Task: estimate the r2SCAN molecular dynamics result for the recoil ejection of Cu from the surface of uncovered Cu(110) substrate (kick 25° from the outward normal at a random open azimuth to the Cu atom, which has 7 Cu-Cu bonds to the surface and is outermost, 0.72 nm² cell at 0 K, one trajectory after a recoil of 6.516 eV).
Answer: magnetic moment from the spin density inside the Cu's atomic spheres at a simulation time of 13.26 fs 0.00 μ_B, magnetic moment from the spin density inside the Cu's atomic spheres at a simulation time of 26.16 fs 0.00 μ_B, magnetic moment from the spin density inside the Cu's atomic spheres at a simulation time of 42.32 fs 0.00 μ_B, magnetic moment from the spin density inside the Cu's atomic spheres at a simulation time of 57.3 fs 0.00 μ_B, magnetic moment from the spin density inside the Cu's atomic spheres at a simulation time of 78.98 fs 0.00 μ_B and magnetic moment from the spin density inside the Cu's atomic spheres at a simulation time of 102.49 fs 0.00 μ_B